Computed values

Calculations on a (11-20) slab of rhombohedral Sn2GeSi [R3m] (hydrogen-terminated film, 8.6 Å thick) with GGA-PBEsol yield a nucleus-to-nucleus film thickness excluding hydrogen atoms of 6.401 Å and a minimum interatomic distance excluding H atoms of 2.389 Å.

With GGA-PBE, we obtain for a (10-10) slab of R8 silicon [R-3] (hydrogen-terminated film, 6.1 Å thick) a nucleus-to-nucleus film thickness excluding hydrogen atoms of 6.405 Å and a minimum interatomic distance excluding H atoms of 2.334 Å.

With GGA-PBEsol, we obtain for a (110) slab of zinc-blende SnGe (hydrogen-terminated film, 4.3 Å thick) a nucleus-to-nucleus film thickness excluding hydrogen atoms of 2.106 Å and a minimum interatomic distance excluding H atoms of 2.607 Å.

Calculations on a (0001) slab of 4H-germanium (hydrogen-terminated film, 19.7 Å thick) with GGA-PBEsol yield a nucleus-to-nucleus film thickness excluding hydrogen atoms of 17.11 Å and a minimum interatomic distance excluding H atoms of 2.442 Å.